DFT results

When the etch step (*O)3SiH + HCl(g) → (*O)3SiCl + H2(g) (HCl replacing H) on hydroxylated (101) face of α-cristobalite (SiO₂) bearing 4.9 Q³ silanols per nm² (cell area 1.63 nm²) is calculated with transition-state theory on HSE06-D3(BJ)//r²SCAN+rVV10 with a ωB97M-V cluster correction (remark: r2SCAN+rVV10 missed its lab check on barriers), the log10(r/s⁻¹) for barrier crossing per vacant site from the gas at 1 Torr and 25 °C is -22.3, the log10(r/s⁻¹) for barrier crossing per vacant site from the gas at 1 Torr and 250 °C is -11.6, the log10(r/s⁻¹) for barrier crossing per vacant site from the gas at 1 Torr and 600 °C is -5.8, the common logarithm of the rate coefficient in s⁻¹ for crossing the barrier from the adsorbed state at 25 °C is -20.0, the common logarithm of the rate coefficient in s⁻¹ for crossing the barrier from the adsorbed state at 250 °C is -6.2 and the common logarithm of the rate coefficient in s⁻¹ for crossing the barrier from the adsorbed state at 600 °C is 1.2.
We ran DFT (LDA) on wurtzite AlN with Zn on 8.33% of the cation sites and Hf on 8.33% of the cation sites ((0001) film at +3% biaxial strain, one quasi-random Al40Zn4Hf4N48 cell) (remark: the same calculation in r2SCAN+rVV10 missed its lab check) and found that its square of the thickness-mode electromechanical coupling factor k_t is 23.4 %.
When an O atom (neighbours Zn at 1.92 Å (which has 4 O), In at 2.08 Å (5 O), In at 2.08 Å (5 O); 3.91 Å from the defect) at an O vacancy (charge 0; the missing O was bonded to 2 In and 2 Zn; nearest metals In at 1.4 Å, Zn at 1.8 Å, In at 2.4 Å, Zn at 2.8 Å and In at 3.8 Å) in amorphous InGaZnO4 is calculated with HSE06 ΔSCF on r²SCAN geometries (remark: not checked against measurements; a learned potential made the glass), the O 1s core-level binding energy shift relative to the O average in the defect-free film is -0.68 eV.
When rhombohedral Rb₄Au₇Sn₂ [R-3m] (r2SCAN-relaxed structure) is calculated with PBEsol + Boltzmann transport with a constant mean free path (remark: the same calculation in r2SCAN missed its lab check), the apparent Hall density at T = 295 K based on the magnitude of the average R_H is 0.494 ×10²² cm⁻³ and the carrier Hall mobility normalised to a mean free path of 1 nm at 295 K is 2.81 cm²/(V s).
When volume diffusion of Sb in fcc Cu is calculated with RPBE (remark: the same calculation in r2SCAN missed its lab check), the E_a (diffusion, incl. any defect formation) is 1.41 eV.
We ran r²SCAN + dilute-defect thermodynamics with r²SCAN vibrations on a Si-on-Ti antisite defect in hexagonal Ti₅Si₃ [P6₃/mcm] (Wyckoff multiplicity 4, site symmetry 3.2) (remark: not checked against measurements; uses lower magnetic states in which it wasn't relaxed) and found that its log10 of the equilibrium defect concentration per lattice site at 400 °C in the stoichiometric crystal is -25.0, its log10 c_eq (per lattice site) at 400 °C, Si-rich by 0.2 at.% is -10.2 and its log10 c_eq (per lattice site) at 400 °C, Ti-rich by 0.2 at.% is -34.2.
We ran HSE06-D3//r²SCAN+rVV10 on TaCl₅ on NH₂/H-terminated Si(100)-(2×1), one of each per dimer, with the NH₂ groups all on one side of the dimer row (molecular adsorption, coverage 0.85 nm⁻²) (remark: not checked against measurements) and found that its ΔE_ads (negative means binding) is -1.79 eV.
We ran DFT-r2SCAN on orthorhombic CaAu [Cmcm] (r2SCAN cell and atomic positions, with b > c > a) and found that its ballistic conductance per unit area across the (111) plane is 0.559 ×10¹⁵ S/m².
When dissociative electron ionisation of isolated AlH₂(PH₃) (products: AlH₂, PH₃⁺, 2 e⁻) is calculated with ωB97M-V//ωB97X-D3(BJ) (remark: not checked against measurements), the thermochemical onset at 0 K is 10.35 eV.
We ran G₀W₀@r²SCAN on amorphous Ga2O3 (remark: a learned potential made the glass; larger cells give narrower gaps) and found that its calculated E_g with tail states is 4.28 eV.
We ran r²SCAN+rVV10 on the polar Pca2₁ phase of Hf₀.₅Zr₀.₅O₂ with 3.12 cat.% Mg and 3.12 cat.% W (σ = 0, Hf₁₅Zr₁₅MgWO₆₄ SQS (one configuration), monodomain, direction 1 = longest axis, direction 3 = +P defined from the fluorite structure) (remark: not checked against measurements) and found that its elastic stiffness constant C44 is 89 GPa, its elastic stiffness constant C55 is 88 GPa and its elastic stiffness constant C66 is 126 GPa.
We ran r²SCAN ΔSCF on r²SCAN+rVV10 geometries on a surface Ni atom (bonded to 6 Al and 3 Ni, and to S of the adsorbate; 0.1 Å below the adsorbate-free surface's top heavy atom) beside intact adsorbed SO2 on bare NiAl(110) (coverage 1.08 per nm²) (remark: its lab check passed, but had no case like this) and found that its Fermi-referenced Ni 2p3/2 XPS binding energy calibrated to a single measured peak is 853.02 eV, its Ni 2p3/2 CLS relative to the substrate component is 0.15 eV, its initial-state contribution to the Ni 2p3/2 core-level shift relative to the substrate peak is 0.12 eV and its relaxation contribution to the Ni 2p3/2 chemical shift with respect to the substrate peak is 0.03 eV.
We ran B2GP-PLYP-D3(BJ)//ωB97X-D3(BJ) on the gas-phase ion-pair formation e⁻ + SiCl2(NCMe) → SiCl(NCMe)⁺ + Cl⁻ + e⁻ (NCMe: acetonitrile) (remark: not checked against measurements) and found that its thermochemical onset at 0 K is 6.58 eV.
When the Ta interstitial in cubic AlSb [F-43m] is calculated with DD-RSH-CAM (remark: a lower state may be missing; this method missed its lab check on levels), the emission bandwidth at room temperature for hole capture by a center of charge 0 is 0.21 eV.
When wurtzite Al₀.₆₇Sc₀.₃₃N:Ca (6.25% of cation sites) with compensating N vacancies (2.08% of N sites) (fully relaxed, single Al₂₉Sc₁₆Ca₃N₄₇ SQS) is calculated with r²SCAN+rVV10 (remark: this method missed its lab check), the high-frequency relative permittivity ε_∞ perpendicular to c is 5.10 and the ε_∞ parallel to c is 5.31.
When the gas-phase dissociative electron attachment e⁻ + NiCl2(NCMe) → NiCl(NCMe) + Cl⁻ (NCMe: acetonitrile) is calculated with ωB97M-V//ωB97X-D3(BJ) (remark: not checked against measurements), the thermochemical onset at 0 K is -0.63 eV.
When the etch step *WOCl2 + *Cl → WOCl3(g) (the W is an adatom, and takes Cl from the terrace) on W(110) with its terrace covered by 0.9 Cl per nm² (1.13 nm² supercell) is calculated with transition-state theory on RPBE//r²SCAN+rVV10 (remark: not checked against measurements; a higher saddle may lie on the way; the products lie above the transition state), the log10 of the rate coefficient for barrier crossing in s⁻¹ at 25 °C is -7.4, the log10 of the rate coefficient for barrier crossing in s⁻¹ at 250 °C is 1.2 and the log10 of the rate coefficient for barrier crossing in s⁻¹ at 600 °C is 5.8.
We ran detailed balance with unit sticking on optB88-vdW//rev-vdW-DF2 on SiCl₂* on Mo(111) (remark: the same calculation in rev-vdW-DF2 missed its lab check on binding energies; some starts fell apart, so it may be short-lived) and found that its desorption rate constant at 200 °C, log10(k/s⁻¹) is -18.6, its desorption rate constant at 300 °C, log10(k/s⁻¹) is -12.4 and its desorption rate constant at 400 °C, log10(k/s⁻¹) is -8.2.
When Si–N bond cleavage by aqueous H₂F₃⁻ in the silicon nitride cluster model Si(OH)₃-NH₂ (extra explicit waters: 3, etchant: 1 M, mechanism: associative) is calculated with r²SCAN-D4/SMD//B3LYP-D4 (remark: this method missed its lab check; ωB97M-V's Si-N barriers are far below those from measured etch rates), the free energy of activation ΔG_act (25 °C, max. rise from reactants or any prior minimum) is 22.8 kJ mol⁻¹ and the log10(k_Eyring/s⁻¹) per bond at 25 °C with 1 mol/L etchant is 8.8.
When the elementary step CNC(CH₃)NC* + * → CH₃CNC* + CN* on Ru(0001) is calculated with r²SCAN+rVV10//rev-vdW-DF2 (remark: not checked against measurements), the energy change of the surface reaction, each species adsorbed on its own is 0.21 eV.
We ran r²SCAN-D4/SMD//B3LYP-D4 with 12 explicit outer waters on the aqueous half-reaction [SnF2(OH)2(H2O)2] + 2 H⁺ + 2 e⁻ ⇌ [SnF2(H2O)] + 3 H2O (remark: the method's mean absolute error on like measurements is 0.30 V) and found that its standard reduction potential vs. SHE is 0.09 V.
When the gas-phase reaction Hf(CH3O)(MeCp)2(CH3) + Si(NH2)4 → Hf(NHSi(NH2)3)(CH3O)(MeCp)(CH3) + MeCpH (second reactant: a molecular model of an amino group; surface modeled: silicon nitride; MeCpH: 1-methylcyclopentadiene) is calculated with ωB97X-D3(BJ) (remark: the new group bends back onto the metal, which a surface may not allow), the Hf-N distance (new bond, first product) is 2.11 Å, the Mayer bond order (MBO) of the newly formed Hf–N bond in the first product is 0.91 and the partial atomic charge (Hirshfeld) on Hf in product 1 is 0.62 e.
We ran r²SCAN-D4//ωB97X-D3(BJ) on gaseous CaI (name: calcium monoiodide) (remark: not checked against measurements) and found that its ionization energy without geometry relaxation is 5.86 eV, its IE_ad is 5.88 eV and its EA (adiabatic) is 1.15 eV.
When Mo(C6H6)2 adsorbed on a full inhibitor layer of acetic acid (bound by AcOH + OH* → C2H3O2* + H2O; 5.4 per nm²), less one molecule per cell, on amorphous Al2O3 with 7.2 OH per nm² (1.11 nm² cell) is calculated with transition-state theory on r²SCAN+rVV10 (remark: not checked against measurements; a structure isn't fully relaxed; one patch of a glass that a learned potential made; the reference layer relaxed to a lower form; the slab has a lower form; with estimated vibrations), the molecular desorption activation energy from the local Arrhenius slope at 250 °C is 0.66 eV, the log10(ν_des / s⁻¹) for desorption of the intact molecule at 250 °C is 16.4, the common logarithm of k_des in s⁻¹ for the molecularly adsorbed species leaving intact at 150 °C is 8.5, the common logarithm of k_des in s⁻¹ for the molecularly adsorbed species leaving intact at 250 °C is 10.1 and the common logarithm of k_des in s⁻¹ for the molecularly adsorbed species leaving intact at 350 °C is 11.1.